Computed values

formula, space group, case, method, remark, result, experimental value
In2NP, "P3m1, no. 156", -, PBEsol, -, unit-cell parameter a 3.820 Å; c 6.382 Å; calculated density 5.654 g cm⁻³; average nearest-neighbor distance 2.268 Å; minimum interatomic distance 2.166 Å, -
PaC2, "I4/mmm, no. 139", -, r²SCAN, -, unit-cell parameter a 3.623 Å; c 6.095 Å; calculated density 10.59 g cm⁻³; average nearest-neighbor distance 1.696 Å; minimum interatomic distance 1.360 Å, "a = 3.61, c = 6.11 Å (tetragonal)"
Ga2AlP2As, "P3m1, no. 156", "Se atom occupying an As lattice site (Se_As), 1 of 4 replaced", r²SCAN, -, unit-cell parameter a 3.936 Å; c 9.534 Å; average distance from the dopant site to its 4 nearest neighbors 2.531 Å; lattice volume change on a per-atom basis 0.812 %, -
ZrMoS4, P-6m2, "Bi substituting for Mo, 1 in 4", rev-vdW-DF2, -, unit-cell parameter a 3.473 Å; c 12.10 Å; average distance from the dopant site to its 6 nearest neighbors 2.712 Å; lattice volume change on a per-atom basis 5.896 %, -
Mo6PtAl, Pm-3, "Si substituting for Al, 1 in 4", PBE, -, unit-cell parameter a 4.977 Å; average distance from the dopant site to its 12 nearest neighbors 2.753 Å; lattice volume change on a per-atom basis -0.434 %, -
hexagonal Ge2Sb2Te5, P-3m1, "Pb substituting for Sb, 25% Pb", rVV10, -, unit-cell parameter a 4.344 Å; c 17.43 Å; average distance from the dopant site to its 6 nearest neighbors 3.291 Å; lattice volume change on a per-atom basis 0.115 %, -
Fe3Co4Ni5, "Pmm2, no. 25", "Au atom occupying a Co lattice site (Au_Co) (site 1 of 4), 12.5% Au substitution", PBEsol, -, unit-cell parameter a 3.526 Å; b-axis lattice constant 3.515 Å; c 10.54 Å; average distance from the dopant site to its 12 nearest neighbors 2.545 Å; lattice volume change on a per-atom basis 2.951 %, -
InGaPSb, "P3m1, no. 156", -, PBEsol, -, unit-cell parameter a 4.225 Å; c 6.959 Å; calculated density 5.205 g cm⁻³; average nearest-neighbor distance 2.482 Å; minimum interatomic distance 2.369 Å, -
MgZn2S2Se, "P3m1, no. 156", "P atom occupying a Se lattice site (P_Se), ε_biaxial = +1.5%, strain plane (0001) in the ordered-cell basis, doping level 1/4", PBE, -, unit-cell parameter a 4.040 Å; c 9.643 Å; average distance from the dopant site to its 4 nearest neighbors 2.370 Å; lattice volume change on a per-atom basis -0.014 %, -
Al2PBi, "R-3m, no. 166", "Hf atom occupying an Al lattice site (Hf_Al), biaxial ε∥ = -1.2% on (0001), 12.5% Hf", PBEsol, -, unit-cell parameter a 3.646 Å; c 21.11 Å; average distance from the dopant site to its 3 nearest neighbors 2.555 Å; lattice volume change on a per-atom basis -0.085 %, -
zinc-blende AlP, F-43m, -, LDA, -, unit-cell parameter a 5.437 Å; calculated density 2.396 g cm⁻³; average nearest-neighbor distance 2.354 Å; minimum interatomic distance 2.354 Å, "a = 5.47 Å (zincblende, 298 K), density = 2.4 g/cm³ (cubic, 300 K)"
3R-CaSi2, R-3m, "Ge substituting for Si, under -1.2% of biaxial strain in the (0001) plane, 1 in 32", PBEsol, -, unit-cell parameter a 3.764 Å; c 15.75 Å; average distance from the dopant site to its 3 nearest neighbors 2.435 Å; lattice volume change on a per-atom basis 0.030 %, -
HfZr2TiN4, "P2/m, no. 10", "S atom occupying a N lattice site (S_N) (next to 2 Hf, 1 Ti and 3 Zr), 1 of 16 replaced", PBEsol, -, unit-cell parameter a 5.498 Å; b-axis lattice constant 3.192 Å; c 5.524 Å; average distance from the dopant site to its 6 nearest neighbors 2.423 Å; lattice volume change on a per-atom basis 3.085 %, -
Sn2In2Se5, "Cm, no. 8", -, PBEsol, -, unit-cell parameter a 12.71 Å; b-axis lattice constant 5.794 Å; c 9.044 Å; calculated density 6.104 g cm⁻³; average nearest-neighbor distance 2.748 Å; avg. distance from In to its 6 NNs 2.829 Å, -
PdCu3As2, P-4m2, -, LDA, -, unit-cell parameter a 3.764 Å; c 5.912 Å; calculated density 8.859 g cm⁻³; average nearest-neighbor distance 2.436 Å; minimum interatomic distance 2.371 Å, -
Fe12Pt3Pd, I4/mmm, -, PBEsol, -, unit-cell parameter a 5.179 Å; c 14.73 Å, -
HfZr3N4, "R-3m, no. 166", "Sn atom occupying a Zr lattice site (Sn_Zr) (site 2 of 2), 1 of 12 replaced", PBEsol, -, unit-cell parameter a 3.224 Å; c 31.61 Å; average distance from the dopant site to its 6 nearest neighbors 2.330 Å; lattice volume change on a per-atom basis 1.442 %, -
Zr3Cu4Si2, "P-62m, no. 189", "As atom occupying a Si lattice site (As_Si), 16.7% As substitution", PBE, -, unit-cell parameter a 6.395 Å; c 3.999 Å; average distance from the dopant site to its 3 nearest neighbors 2.531 Å; lattice volume change on a per-atom basis 0.399 %, -
delta′-NbN, P63/mmc, -, PBEsol, -, unit-cell parameter a 2.958 Å; c 5.511 Å; calculated density 8.499 g cm⁻³; average nearest-neighbor distance 2.195 Å; minimum interatomic distance 2.195 Å, "a = 2.968, c = 5.548 Å (hexagonal); NbN (B1 (NaCl), Fm-3m): density = 8.43 g/cm³"
GaAl3O6, "R-3, no. 148", -, PBE, -, unit-cell parameter a 4.929 Å; c 13.69 Å, -
CdZn3O4, "P3m1, no. 156", -, r²SCAN, -, unit-cell parameter a 3.299 Å; c 21.75 Å, -
antifluorite Be2C, -, -, r²SCAN, -, unit-cell parameter a 4.328 Å, a = 4.34 Å (CaF2 type)
WMoSe4, P-6m2, "Cr substituting for W, under +2.4% of biaxial strain in the (0001) plane, 1 in 4", rev-vdW-DF2, doubtful, unit-cell parameter a 3.358 Å; c 12.90 Å; average distance from the dopant site to its 6 nearest neighbors 2.484 Å; lattice volume change on a per-atom basis -0.480 %, -
InGa5PSb5, "Pmm2, no. 25", "Si atom occupying a Ga lattice site (Si_Ga) (site 1 of 5), 10% Si substitution", PBEsol, -, unit-cell parameter a 4.285 Å; b-axis lattice constant 4.349 Å; c 17.93 Å; average distance from the dopant site to its 4 nearest neighbors 2.472 Å; lattice volume change on a per-atom basis -0.467 %, -